Calculations on a parallel bilayer of MoSe2 with its upper layer shifted 5/12 of the cell's long diagonal from AbA AbA stacking (under a vertical pressure of 8 GPa, sites lettered from the bottom, anions in capitals, AbA BcB is at 1/3) with r2SCAN+rVV10 (remark: not checked against measurements) yield a ΔE (ΔH under pressure) vs. AbA BcB stacking of 33.86 meV per unit cell, an interlayer spacing d (between the facing atomic planes) of 2.759 Å and a ΔV (top vacuum − bottom vacuum) of -84.5 mV.
Calculations on the reaction HCl(g) → Cl(surface) + 1/2 H2(g) on InP (110) surface, bare before adsorption, with 16.3 × 10¹⁴ Cl atoms/cm² adsorbed (1.47 nm² surface cell) with RPBE//r2SCAN+rVV10 (remark: r2SCAN+rVV10 missed its lab check on metals; a rebuilt layer, which a real surface needn't reach) yield a mean ΔE$_{rxn}$ from zero up to this coverage of -0.23 eV.
With HSE06 on r2SCAN geometries, we obtain for an O atom (bonded to 1 In and 3 Zn; 1.70 Å from the defect) at interstitial H (charge +1; as a hydroxyl; nearest metals Zn at 2.2 Å, Zn at 2.3 Å, Zn at 2.4 Å, In at 2.8 Å and In at 2.9 Å) in non-crystalline In–Ga–Zn oxide with [In]:[Ga]:[Zn] = 5:1:6 (remark: such values missed their lab check; a learned potential made the glass) a ¹⁷O C_Q of -3.23 MHz.
With r²SCAN, we obtain for an In atom (bonded to 4 O; 3.58 Å from the defect) at an O vacancy holding one H (charge +1; as H on metal; the missing O was bonded to 1 In, 1 Ga and 2 Zn; nearest metals Zn at 2.1 Å, Ga at 2.1 Å, In at 2.1 Å, Zn at 2.3 Å and Zn at 3.3 Å) in amorphous InGaZnO4 (remark: such values missed their lab check, which had only other elements; a learned potential made the glass) a C_Q(¹¹⁵In) of -283 MHz and an EFG tensor asymmetry of 0.84.